rev-vdW-DF2 run on solid Nb(acac)(OMe)4, molecular crystal, space group Pbca, 8 formula units per primitive cell, hypothetical packing copied from the Ta analogue finished: density = 1.685 g/cm³, shortest lattice constant = 7.321 Å, middle lattice constant = 14.222 Å, longest lattice constant = 23.942 Å
r2SCAN+rVV10 run on tetragonal (P42/nmc) ZrO2 with Ba on 6.25% of the cation sites and compensating vacancies on 3.12% of the O sites, clamped to the polar phase's (001) plane at 0% biaxial strain, in its own lowest orientation, one quasi-random Zr30Ba2O62 cell (remark: the tetragonal cell is distorted, and is tetragonal only on average) finished: density = 5.974 g/cm³, effective polar phonon frequency = 248 cm-1
r2SCAN+rVV10 run on In-substituted wurtzite AlN (33.3% cation-site substitution), (0001)-oriented film at -1% biaxial strain, single Al32In16N48 special quasirandom structure finished: density = 4.976 g/cm³, effective polar phonon frequency (perpendicular to c) = 600 cm-1, effective polar phonon frequency (along c) = 561 cm-1
GGA-PBEsol run on Al (Fm-3m), randomly placed P atoms on Al sites, 2.9 per 100 lattice sites finished: density = 2.79 g/cm³, volume change from the perfect crystal with as many sites (uncertain by 0.5 points or more) = -0.4 %
rev-vdW-DF2 run on solid Ga(dmap)2(Me), molecular solid, space group: P-1, formula units per primitive cell: 2 finished: density = 1.340 g/cm³, lowest optical phonon wavenumber at Γ = 31 cm-1
r2SCAN+rVV10 run on wurtzite Al0.67Sc0.33N with Ti on 2.08% of the cation sites and C on 2.08% of the anion sites, stress-free, one quasi-random Al31Sc16TiCN47 cell finished: density = 3.405 g/cm³, effective polar phonon frequency (perpendicular to c) = 614 cm-1, effective polar phonon frequency (along c) = 485 cm-1
r2SCAN+rVV10 run on polar Pca2₁ ZrO2 with cation-site fractions of 6.25% Al and 3.12% W, σ = 0, single SQS configuration, Zr29Al2WO64 finished: density = 6.006 g/cm³, effective polar phonon frequency = 284 cm-1
r2SCAN+rVV10 run on polar orthorhombic (Pca21) Hf0.5Zr0.5O2 with Mg on 3.12% of the cation sites and compensating vacancies on 1.56% of the O sites, (001) film at -3% biaxial strain, one quasi-random Zr16Hf15MgO63 cell finished: density = 8.338 g/cm³, effective polar phonon frequency = 327 cm-1
r2SCAN+rVV10 run on Al-doped tetragonal (P42/nmc) HfO2 with Al on 6.25% of cation sites and compensating vacancies on 1.56% of O sites, lattice-matched to the polar phase's (111) plane under +2% biaxial strain, own minimum-energy orientation, cation disorder from a single Hf30Al2O63 SQS (remark: the tetragonal cell is distorted, and is tetragonal only on average) finished: density = 9.926 g/cm³, effective polar phonon frequency = 211 cm-1
r2SCAN+rVV10 run on Sr-doped tetragonal (P42/nmc) Hf0.5Zr0.5O2 with Sr on 3.12% of cation sites and compensating vacancies on 1.56% of O sites, lattice-matched to the polar phase's (001) plane under -2% biaxial strain, own minimum-energy orientation, cation disorder from a single Zr16Hf15SrO63 SQS finished: density = 8.169 g/cm³, effective polar phonon frequency = 193 cm-1
r2SCAN+rVV10 run on polar orthorhombic (Pca21) ZrO2 with Ge on 6.25% of the cation sites, (111) film at -2% biaxial strain, one quasi-random Zr30Ge2O64 cell finished: density = 6.120 g/cm³, effective polar phonon frequency = 287 cm-1
r2SCAN+rVV10 run on wurtzite Al0.67Sc0.33N with Zn on 8.33% of the cation sites and Hf on 8.33% of the cation sites, stress-free, one quasi-random Al24Sc16Hf4Zn4N48 cell finished: density = 4.364 g/cm³, effective polar phonon frequency (perpendicular to c) = 585 cm-1, effective polar phonon frequency (along c) = 429 cm-1